Relaxed structures from a DFT study of O on As's site at the Ga core of the Lomer edge dislocation in GaAs (F-43m)

They can include metastable forms and reference structures, such as a clean host or a free molecule. Learned potentials proposed many of the starting structures, and made any amorphous part.

The defect in the dipole's cell (As279Ga280O, charge -1), relaxed in r2SCAN:
560
Lattice="19.9079 -20.1493 -2.0116 19.9108 20.1493 1.9971 0 0 16.0337" pbc="T T T"
Ga 19.952 -17.999 -0.008
As 22.05 -16.565 -0.012
As 18.089 -16.491 -0.005
Ga 24.44 -12.291 -0.014
Ga 20.451 -12.241 -0.008
Ga 16.544 -12.14 -0.006
Ga 12.63 -11.988 0
As 26.511 -10.893 -0.015
As 18.532 -10.753 -0.008
As 22.464 -10.81 -0.01
As 10.614 -10.682 0.003
As 14.631 -10.676 -0.003
Ga 8.62 -6.694 -0.006
Ga 12.546 -6.615 0.033
Ga 16.497 -6.568 -0.01
Ga 20.37 -6.473 -0.008
Ga 24.39 -6.465 -0.01
Ga 28.488 -6.391 -0.012
Ga 32.57 -6.391 -0.012
As 10.536 -5.29 0.039
As 14.494 -5.229 -0.02
As 18.346 -5.034 -0.006
As 22.318 -5.026 -0.009
As 26.367 -4.979 -0.007
As 34.692 -4.977 -0.014
As 30.528 -4.875 -0.012
Ga 11.915 -1.267 -0.027
Ga 5.549 -0.835 -0.013
Ga 15.684 -0.818 -0.011
Ga 1.552 -0.738 0.003
Ga 19.69 -0.739 -0.009
Ga 23.731 -0.699 -0.005
Ga 37.328 -0.696 -0.014
Ga 27.791 -0.63 -0.009
Ga 33.263 -0.628 -0.009
As 6.813 -5.131 0.092
As 19.56 -19.403 1.994
Ga 18.306 -15.082 1.999
Ga 22.263 -15.142 1.994
As 20.341 -13.661 1.996
As 24.353 -13.748 1.989
As 16.475 -13.517 1.998
Ga 18.532 -9.359 1.996
Ga 22.466 -9.362 1.994
Ga 26.507 -9.402 1.99
Ga 10.61 -9.342 2.006
Ga 14.618 -9.327 1.997
As 8.604 -8.022 2.01
As 12.608 -8.009 1.999
As 16.573 -7.932 1.996
As 20.472 -7.9 1.995
As 24.471 -7.928 1.993
As 28.508 -7.889 1.991
Ga 14.336 -3.882 1.978
Ga 18.126 -3.62 1.997
Ga 22.118 -3.593 1.995
Ga 26.227 -3.518 1.996
Ga 34.839 -3.517 1.99
Ga 30.531 -3.37 1.993
As 12.338 -2.558 1.973
As 5.303 -2.212 2.014
As 16.047 -2.215 1.998
As 20.018 -2.146 1.996
As 24.048 -2.12 1.999
As 37.028 -2.12 1.99
As 28.215 -2.014 1.995
As 32.847 -2.015 1.994
Ga 8.201 1.917 2.006
Ga 13.028 1.919 2.002
Ga 4.061 2.102 2.007
Ga 17.169 2.103 1.997
Ga 21.187 2.147 2
Ga 25.104 2.212 1.997
Ga 35.948 2.213 1.994
Ga 28.79 2.666 2
Ga 32.26 2.666 1.993
As 10.612 3.112 1.991
As 6.253 3.46 1.997
As 14.979 3.465 1.997
As 19.091 3.584 2.001
As 23.051 3.653 1.999
As 26.766 3.924 2
As 34.284 3.924 1.994
As 30.525 4.265 1.997
Ga 8.605 7.721 1.997
Ga 12.631 7.72 1.997
Ga 16.707 7.862 1.999
Ga 20.694 7.913 1.999
Ga 24.594 8.002 2.003
Ga 28.51 8.159 1.999
As 10.618 9.24 1.997
As 14.633 9.256 2
As 18.682 9.344 1.999
As 22.614 9.402 2.004
As 26.503 9.463 2.002
Ga 16.762 13.688 2.001
Ga 20.785 13.681 2.005
Ga 24.704 13.65 2.047
As 18.837 15.129 2.003
As 22.812 15.125 2.006
Ga 10.407 -3.94 2.06
Ga 7.157 -3.734 2.122
O 8.842 -2.837 2.343
Ga 9.31 -1.493 3.819
As 7.773 0.415 3.927
Ga 19.954 -18.002 3.999
As 22.053 -16.568 3.996
As 18.09 -16.493 4.002
Ga 24.439 -12.291 3.992
Ga 20.45 -12.241 4
Ga 16.542 -12.139 4.001
Ga 12.631 -11.988 4.007
As 26.511 -10.894 3.992
As 18.532 -10.753 4
As 22.463 -10.81 3.998
As 10.614 -10.681 4.01
As 14.631 -10.674 4.001
Ga 8.627 -6.709 4.035
Ga 12.58 -6.658 3.99
Ga 16.492 -6.56 3.997
Ga 20.37 -6.473 3.998
Ga 24.389 -6.465 3.997
Ga 28.487 -6.391 3.996
Ga 32.568 -6.391 3.996
As 10.579 -5.354 4.013
As 6.768 -5.207 4.027
As 14.489 -5.218 3.994
As 18.347 -5.034 3.999
As 22.318 -5.025 3.998
As 26.366 -4.979 4
As 34.69 -4.977 3.993
As 30.527 -4.875 3.997
Ga 11.757 -1.278 3.956
Ga 5.544 -0.807 4.018
Ga 15.632 -0.817 4.003
Ga 1.545 -0.738 4.013
Ga 19.672 -0.738 4
Ga 23.724 -0.698 4.003
Ga 37.324 -0.696 3.994
Ga 27.788 -0.629 3.998
Ga 33.262 -0.628 3.998
As 13.4 0.509 3.994
As 3.675 0.7 4.009
As 17.518 0.693 3.997
As 21.571 0.744 4.003
As 25.601 0.835 4.001
As 35.449 0.836 3.997
As 29.279 1.329 4.004
As 31.77 1.328 3.997
Ga 10.616 4.638 4
Ga 6.414 4.906 4
Ga 14.825 4.912 4
Ga 18.882 5.01 4.004
Ga 22.833 5.063 4.003
Ga 26.677 5.295 4.004
Ga 34.375 5.296 3.997
Ga 30.526 5.563 4.001
As 8.586 6.212 3.999
As 12.649 6.212 3.999
As 16.793 6.408 4.003
As 20.804 6.491 4.003
As 24.662 6.626 4.006
As 28.516 6.827 4.004
As 32.535 6.828 4.001
Ga 10.619 10.748 4.002
Ga 14.639 10.747 4.004
Ga 18.68 10.79 4.003
Ga 22.616 10.799 4.004
Ga 26.517 10.806 4.007
As 16.674 12.224 4.003
As 24.579 12.225 4.007
As 12.638 12.261 4.003
As 20.674 12.254 4.005
Ga 23.096 16.524 4.007
Ga 19.06 16.56 4.005
As 21.185 17.999 4.006
As 19.552 -19.398 6.005
Ga 18.306 -15.082 6.006
Ga 22.263 -15.143 5.998
As 24.361 -13.761 5.986
As 20.342 -13.662 6.004
As 16.476 -13.517 6.005
Ga 18.53 -9.358 6.002
Ga 22.466 -9.364 6.002
Ga 26.506 -9.404 5.997
Ga 10.62 -9.346 6.018
Ga 14.616 -9.325 6.003
As 8.606 -8.041 6.033
As 12.61 -8.003 5.999
As 16.572 -7.93 6.002
As 20.472 -7.901 6.002
As 24.471 -7.929 6.001
As 28.507 -7.89 5.999
Ga 10.59 -4.048 6.035
Ga 14.367 -3.851 5.995
Ga 18.154 -3.621 6.004
Ga 22.13 -3.593 6.002
Ga 26.231 -3.518 6.004
Ga 34.817 -3.517 5.999
Ga 30.525 -3.372 6.001
As 8.763 -2.535 5.982
As 12.402 -2.516 5.98
As 5.117 -2.221 6.012
As 16.095 -2.209 6.002
As 20.039 -2.143 6.003
As 24.057 -2.119 6.007
As 36.988 -2.117 5.997
As 28.217 -2.014 6.002
As 32.83 -2.013 6.002
Ga 8.223 1.833 5.962
Ga 13.025 1.911 5.999
Ga 4.065 2.098 6.011
Ga 17.169 2.102 6.002
Ga 21.187 2.147 6.007
Ga 25.104 2.212 6.005
Ga 35.948 2.212 6.001
Ga 28.79 2.667 6.008
Ga 32.261 2.666 6.001
As 10.615 3.096 5.997
As 6.279 3.419 5.974
As 14.978 3.459 5.997
As 19.091 3.583 6.006
As 23.051 3.654 6.006
As 26.766 3.925 6.009
As 34.285 3.925 6.001
As 30.526 4.266 6.006
Ga 8.605 7.719 6.003
Ga 12.632 7.719 6.005
Ga 16.708 7.862 6.006
Ga 20.695 7.914 6.006
Ga 24.593 8.002 6.009
Ga 28.51 8.16 6.008
As 10.618 9.239 6.005
As 14.633 9.256 6.007
As 18.682 9.344 6.006
As 22.614 9.403 6.008
As 26.503 9.463 6.011
Ga 24.664 13.606 5.997
Ga 16.759 13.687 6.006
Ga 20.779 13.681 6.005
As 18.832 15.128 6.007
As 22.805 15.121 6.008
Ga 6.827 -3.887 6.056
Ga 19.947 -17.997 8.009
As 22.046 -16.564 8.004
As 18.085 -16.488 8.013
Ga 24.445 -12.303 7.996
Ga 20.452 -12.242 8.008
Ga 16.543 -12.139 8.009
Ga 12.634 -11.989 8.018
As 26.512 -10.897 7.999
As 18.533 -10.753 8.007
As 22.469 -10.817 8.003
As 10.618 -10.682 8.023
As 14.633 -10.673 8.01
Ga 8.625 -6.689 8.029
Ga 12.598 -6.679 8.016
Ga 16.496 -6.559 8.004
Ga 20.375 -6.475 8.006
Ga 24.391 -6.466 8.005
Ga 28.485 -6.392 8.004
Ga 32.564 -6.392 8.004
As 10.608 -5.378 8.03
As 14.495 -5.219 7.999
As 18.355 -5.037 8.007
As 22.322 -5.027 8.006
As 26.367 -4.979 8.008
As 34.681 -4.978 8.002
As 30.524 -4.875 8.005
Ga 9.399 -1.227 7.977
Ga 11.831 -1.234 7.992
Ga 5.543 -0.828 8.011
Ga 15.679 -0.816 8.008
Ga 1.534 -0.737 8.019
Ga 19.692 -0.738 8.008
Ga 23.733 -0.698 8.011
Ga 37.316 -0.696 8.002
Ga 27.793 -0.629 8.007
Ga 33.255 -0.628 8.007
As 7.742 0.521 8
As 13.478 0.53 8.002
As 3.678 0.697 8.016
As 17.551 0.701 8.006
As 21.585 0.747 8.011
As 25.608 0.836 8.009
As 35.443 0.838 8.006
As 29.279 1.331 8.013
As 31.77 1.331 8.007
Ga 10.614 4.633 8.003
Ga 6.424 4.885 7.986
Ga 14.825 4.908 8.002
Ga 18.882 5.009 8.01
Ga 22.834 5.063 8.011
Ga 26.677 5.297 8.013
Ga 34.375 5.297 8.005
Ga 30.527 5.565 8.01
As 8.587 6.207 8.003
As 12.648 6.208 8.005
As 16.792 6.406 8.008
As 20.803 6.492 8.01
As 24.662 6.628 8.014
As 28.516 6.829 8.013
As 32.536 6.83 8.009
Ga 10.618 10.747 8.009
Ga 14.639 10.747 8.011
Ga 18.681 10.791 8.009
Ga 22.619 10.802 8.009
Ga 26.508 10.803 8.018
As 16.673 12.224 8.01
As 24.579 12.232 8.007
As 12.637 12.26 8.011
As 20.674 12.255 8.01
Ga 22.974 16.529 8.017
Ga 19.005 16.557 8.014
As 21.09 18.007 8.013
As 6.718 -5.239 8.053
As 19.553 -19.399 10.013
Ga 18.303 -15.078 10.018
Ga 22.262 -15.144 10.01
As 20.341 -13.661 10.014
As 24.353 -13.75 10.008
As 16.473 -13.51 10.02
Ga 18.533 -9.358 10.01
Ga 22.469 -9.367 10.008
Ga 26.506 -9.404 10.004
Ga 10.616 -9.339 10.026
Ga 14.626 -9.335 10.02
As 8.602 -8.028 10.031
As 12.622 -8.018 10.023
As 16.575 -7.93 10.01
As 20.476 -7.903 10.009
As 24.473 -7.929 10.009
As 28.507 -7.89 10.007
Ga 10.614 -4.032 10.021
Ga 6.839 -3.86 10.044
Ga 14.392 -3.861 10.005
Ga 18.168 -3.624 10.012
Ga 22.138 -3.595 10.011
Ga 26.234 -3.519 10.013
Ga 34.815 -3.518 10.007
Ga 30.525 -3.372 10.01
As 8.791 -2.517 9.984
As 12.438 -2.518 9.994
As 5.115 -2.216 10.019
As 16.114 -2.213 10.009
As 20.051 -2.144 10.011
As 24.063 -2.119 10.015
As 36.986 -2.117 10.006
As 28.22 -2.014 10.011
As 32.828 -2.014 10.011
Ga 8.194 1.923 9.995
Ga 13.051 1.915 10.005
Ga 4.056 2.102 10.017
Ga 17.18 2.105 10.011
Ga 21.193 2.148 10.016
Ga 25.108 2.213 10.014
Ga 35.945 2.214 10.011
Ga 28.79 2.669 10.018
Ga 32.26 2.668 10.011
As 10.619 3.106 10.007
As 6.247 3.465 10.006
As 14.991 3.469 10.009
As 19.099 3.589 10.017
As 23.055 3.656 10.016
As 26.767 3.928 10.018
As 34.284 3.927 10.011
As 30.526 4.268 10.015
Ga 8.603 7.716 10.009
Ga 12.632 7.717 10.01
Ga 16.707 7.861 10.013
Ga 20.695 7.915 10.014
Ga 24.59 8.002 10.02
Ga 28.51 8.162 10.017
As 10.617 9.236 10.012
As 14.632 9.255 10.015
As 18.681 9.344 10.013
As 22.613 9.405 10.016
As 26.5 9.462 10.022
Ga 24.631 13.579 10.028
Ga 16.748 13.684 10.016
Ga 20.762 13.675 10.018
As 18.815 15.124 10.017
As 22.78 15.111 10.018
Ga 19.954 -18.002 12.018
As 22.053 -16.568 12.016
As 18.091 -16.492 12.021
Ga 24.438 -12.29 12.01
Ga 20.449 -12.24 12.017
Ga 16.537 -12.132 12.027
Ga 12.632 -11.985 12.027
As 26.511 -10.893 12.009
As 18.531 -10.751 12.016
As 22.462 -10.809 12.015
As 10.616 -10.678 12.031
As 14.626 -10.663 12.036
Ga 8.628 -6.684 12.031
Ga 12.597 -6.675 12.027
Ga 16.502 -6.563 12.015
Ga 20.378 -6.477 12.015
Ga 24.393 -6.467 12.013
Ga 28.487 -6.392 12.012
Ga 32.565 -6.392 12.012
As 10.609 -5.369 12.024
As 14.503 -5.224 12.01
As 18.359 -5.039 12.016
As 22.325 -5.027 12.015
As 26.368 -4.98 12.017
As 34.682 -4.978 12.011
As 30.525 -4.875 12.014
Ga 9.412 -1.208 11.958
Ga 11.844 -1.225 11.987
Ga 5.546 -0.818 12.013
Ga 15.69 -0.819 12.012
Ga 1.535 -0.738 12.025
Ga 19.697 -0.739 12.016
Ga 23.736 -0.699 12.02
Ga 37.316 -0.697 12.011
Ga 27.795 -0.629 12.016
Ga 33.256 -0.628 12.015
As 7.747 0.534 11.999
As 13.492 0.534 12.009
As 3.678 0.7 12.024
As 17.558 0.701 12.014
As 21.589 0.747 12.02
As 25.61 0.836 12.018
As 35.444 0.838 12.015
As 29.28 1.331 12.021
As 31.77 1.331 12.015
Ga 10.618 4.639 12.007
Ga 6.416 4.906 12.014
Ga 14.829 4.913 12.014
Ga 18.887 5.014 12.022
Ga 22.834 5.064 12.021
Ga 26.678 5.299 12.023
Ga 34.376 5.297 12.016
Ga 30.527 5.567 12.02
As 8.587 6.212 12.015
As 12.651 6.212 12.016
As 16.796 6.41 12.02
As 20.808 6.499 12.023
As 24.662 6.629 12.025
As 28.517 6.832 12.023
As 32.537 6.831 12.02
Ga 10.617 10.746 12.017
Ga 14.636 10.746 12.02
Ga 18.675 10.788 12.02
Ga 22.606 10.789 12.03
Ga 26.508 10.807 12.026
As 16.668 12.222 12.02
As 20.666 12.25 12.022
As 24.562 12.215 12.035
As 12.635 12.259 12.019
Ga 22.971 16.524 12.021
Ga 19.002 16.556 12.021
As 21.089 18.006 12.02
As 6.733 -5.22 12.052
As 19.565 -19.403 14.024
Ga 18.306 -15.082 14.024
Ga 22.262 -15.141 14.018
As 20.341 -13.66 14.021
As 24.352 -13.746 14.015
As 16.475 -13.517 14.025
Ga 18.531 -9.36 14.021
Ga 22.465 -9.362 14.02
Ga 26.506 -9.402 14.014
Ga 10.617 -9.337 14.035
Ga 14.603 -9.308 14.042
As 8.604 -8.029 14.031
As 16.573 -7.933 14.02
As 20.471 -7.9 14.022
As 24.471 -7.928 14.019
As 28.507 -7.889 14.016
Ga 10.603 -4.031 14.017
Ga 14.398 -3.864 14.013
Ga 18.167 -3.626 14.02
Ga 22.136 -3.595 14.019
Ga 26.234 -3.519 14.022
Ga 34.819 -3.517 14.016
Ga 30.527 -3.372 14.019
As 8.782 -2.507 13.974
As 12.434 -2.525 13.987
As 5.112 -2.211 14.02
As 16.113 -2.21 14.019
As 20.049 -2.145 14.02
As 24.062 -2.12 14.024
As 36.991 -2.117 14.016
As 28.22 -2.015 14.02
As 32.831 -2.014 14.02
Ga 8.209 1.915 13.996
Ga 13.05 1.915 14.009
Ga 4.064 2.096 14.028
Ga 17.178 2.103 14.018
Ga 21.192 2.146 14.025
Ga 25.106 2.212 14.022
Ga 35.949 2.212 14.02
Ga 28.791 2.667 14.026
Ga 32.262 2.666 14.019
As 10.62 3.11 14.015
As 6.257 3.457 14.028
As 14.989 3.47 14.02
As 19.097 3.587 14.025
As 23.053 3.655 14.024
As 26.767 3.926 14.025
As 34.286 3.925 14.02
As 30.527 4.266 14.022
Ga 8.604 7.721 14.019
Ga 12.632 7.72 14.021
Ga 16.708 7.862 14.026
Ga 20.698 7.919 14.033
Ga 24.591 8.004 14.03
Ga 28.51 8.165 14.029
As 10.618 9.239 14.022
As 14.633 9.256 14.025
As 18.683 9.345 14.026
As 22.617 9.412 14.044
As 26.5 9.466 14.031
Ga 24.645 13.59 14.039
Ga 16.75 13.684 14.025
Ga 20.765 13.676 14.025
As 18.818 15.124 14.026
As 22.784 15.111 14.025
As 12.595 -7.977 14.059
Ga 6.828 -3.86 14.059
Ga 9.508 -1.048 15.758
As 7.733 0.522 16.043
As 13.49 0.547 16.026
As 3.693 0.696 16.039
As 17.551 0.702 16.025
As 21.583 0.746 16.029
As 25.606 0.836 16.026
As 35.452 0.836 16.024
As 29.28 1.329 16.029
As 31.772 1.328 16.023
Ga 10.613 4.643 16.021
Ga 6.415 4.91 16.028
Ga 14.824 4.911 16.026
Ga 18.881 5.009 16.03
Ga 22.834 5.063 16.029
Ga 26.676 5.295 16.03
Ga 34.374 5.296 16.024
Ga 30.527 5.564 16.027
As 8.585 6.215 16.024
As 12.648 6.212 16.025
As 16.793 6.407 16.03
As 20.803 6.49 16.03
As 24.662 6.627 16.032
As 28.516 6.827 16.029
As 32.536 6.829 16.027
Ga 10.619 10.748 16.027
Ga 14.64 10.748 16.03
Ga 18.684 10.792 16.031
Ga 22.632 10.818 16.05
Ga 26.509 10.81 16.034
As 16.676 12.225 16.03
As 12.639 12.26 16.028
As 20.678 12.258 16.034
Ga 22.971 16.526 16.026
Ga 19.007 16.557 16.029
As 21.093 18.009 16.029
As 24.595 12.258 16.069
